## Li2PuMo2O10 (No. 2)
r2SCAN results
sizes of spin moments (with spin-orbit coupling, Pu): 1.52 μB
net spin moment (with spin-orbit coupling): 1.87 μB per formula unit

## Nb6ZnIn (No. 65)
r2SCAN results
electrons per atom (filled shells, In 5p): 2.4
band centre from the Fermi level (filled shells, In 5p): -2.61 eV

## CaZrSb2 (No. 166)
r2SCAN+rVV10 results
mean Bader charge (Ca): 1.39 e
mean Bader charge (Zr): 1.61 e
mean Bader charge (Sb): -1.50 e

## Cs2KMn2Br7 (No. 139)
r2SCAN+U+rVV10 shifted to the HSE06 gap results
refractive index at long wavelengths: 1.81
electronic permittivity: 3.28
refractive index at 589 nm: 1.85
birefringence at long wavelengths: 0.001
birefringence at 589 nm: 0.002
Abbe number: 28

## Y3Sc2S7 (Cm)
r2SCAN results
mean Bader charge (Y): 2.00 e
mean Bader charge (Sc): 1.82 e
mean Bader charge (S): -1.38 e

## NiRh5Al4 (No. 123)
r2SCAN results
states at the Fermi level per eV per atom of its element (Ni 3d): 0.95
states at the Fermi level per eV per atom of its element (Rh 4d): 0.33
states at the Fermi level per eV per atom of its element (Al 3p): 0.086

## La4Rh3Au (No. 25)
r2SCAN results
states at the Fermi level: 0.58 per eV per atom

## Am2O(PO4)2 (No. 64)
r2SCAN results
electrons per atom (filled shells, O 2p): 4.8
band centre from the valence band top (filled shells, O 2p): -3.03 eV